1. ordered CdSnSb0.5As1.5 in C2, holes: r2SCAN + SOC (remark: The undoped crystal's own electrons and holes change the coefficient by 10 μV/K or more up to 10¹⁹ per cm³ at 300 K, up to 10¹⁹ at 600 K and up to 10²⁰ at 900 K, and the second set's often at heavier doping and lower temperature too. Those values, of which some even have their sign reversed, hang on the gap, and on giving electrons and holes the same relaxation time. r2SCAN usually makes a gap too narrow. HSE06 gives these bands a gap of 0.11 eV) maximum power factor divided by relaxation time at room temperature 6.0 ×10¹⁰ W/(m K² s), maximum power factor divided by relaxation time at 600 K 21 ×10¹⁰ W/(m K² s), maximum power factor divided by relaxation time at 900 K 41 ×10¹⁰ W/(m K² s)
2. Zr2Al4C5 in R-3m, T = 600 K: r2SCAN cubic anharmonicity of the forces at classical thermal amplitudes as a percentage of the harmonic term 18, percentage contribution of four-phonon processes to the scattering of heat-carrying phonons 7, percentage of κ_lat carried by phonon coherences 4
3. Ag2BiScS4 in P2/m: r2SCAN + SOC (remark: The undoped crystal's own electrons and holes change the coefficient by 10 μV/K or more up to 10¹⁸ per cm³ at 900 K, and the second set's often at heavier doping and lower temperature too. Those values hang on the gap, and on giving electrons and holes the same relaxation time. r2SCAN usually makes a gap too narrow. HSE06 gives these bands a gap of 1.15 eV) undoped thermopower at 600 K with ∇T along the direction of best electrical conduction 436 μV K⁻¹, undoped thermopower at 900 K with ∇T along the direction of best electrical conduction 299 μV K⁻¹, Seebeck coefficient α without doping (second most conductive axis, T = 600 K) -260 μV K⁻¹, Seebeck coefficient α without doping (second most conductive axis, T = 900 K) -5 μV K⁻¹, Seebeck coefficient S of the undoped material at 600 K along the principal axis of lowest conductivity 215 μV K⁻¹, Seebeck coefficient S of the undoped material at 900 K along the principal axis of lowest conductivity 226 μV K⁻¹
4. MnZrS3 in P2_1/m, T = 600 K: r2SCAN cubic anharmonicity of the forces at classical thermal amplitudes as a percentage of the harmonic term 22, percentage contribution of four-phonon processes to the scattering of heat-carrying phonons 11, percentage of κ_lat carried by phonon coherences 18
5. TlLuTe2 in R-3m: HSE06 + SOC intrinsic Seebeck coefficient at 600 K 207 μV K⁻¹, intrinsic Seebeck coefficient at 900 K 130 μV K⁻¹
6. Co2GeO3 in P-1: r2SCAN+U Co-projected mean phonon frequency 191 cm^-1, Ge-projected mean phonon frequency 210 cm^-1, O-projected mean phonon frequency 413 cm^-1
7. α-GaTe, T = 300 K: r2SCAN+rVV10 median group velocity of heat-carrying phonons along the direction of highest thermal conductivity 1.4 km s⁻¹, median relaxation time τ of the heat carriers in the direction of maximum thermal conductivity 32 ps
8. RbCrCl3 in C2/c, T = 300 K: r2SCAN+U+rVV10 lattice thermal conductivity κ_L of an individual 100 nm crystallite along the a axis 0.45 W/m·K, lattice contribution to the thermal conductivity along b within one grain of size 100 nm 0.40 W/m·K, lattice thermal conductivity along the c axis within a single 100 nm grain 0.76 W/m·K
9. O3-type NaCrS2: r2SCAN and HSE06 maximum polar-mode LO frequency ω_LO 369 cm^-1
10. Ca3MgSi2O8 in P21/c: r2SCAN centre of the most intense infrared absorption band 927 cm^-1, integrated IR intensity (strongest peak) 787 km/mol, combined IR intensity of all vibrational modes 9301 km/mol, maximum polar-mode LO frequency ω_LO 1075 cm^-1
11. LiPrSn in P63mc: r2SCAN u_rms of Li along c at 298 K 0.223 Å, rms displacement of Li perpendicular to c at 298 K 0.111 Å, u_rms of Pr along c at 298 K 0.085 Å, rms displacement of Pr perpendicular to c at 298 K 0.101 Å, u_rms of Sn along c at 298 K 0.108 Å, rms displacement of Sn perpendicular to c at 298 K 0.085 Å
12. CsTi3O(PO4)(P2O7)2 in Cm: r2SCAN (remark: signs depend on the cell's orientation) piezoelectric matrix element d11 (strain-charge form) -0.9 pC/N, piezoelectric matrix element d12 (strain-charge form) 0.8 pC/N, piezoelectric matrix element d13 (strain-charge form) -0.2 pC/N, piezoelectric matrix element d15 (strain-charge form) -1.4 pC/N, piezoelectric matrix element d24 (strain-charge form) -8.2 pC/N, piezoelectric matrix element d26 (strain-charge form) 0.8 pC/N